[SOGGA] Ba₂Sr₃SnS₆ in #5: mixing enthalpy with respect to C2/m Ba₅SnS₆ and C2/m Sr₅SnS₆ = 9.020 meV/atom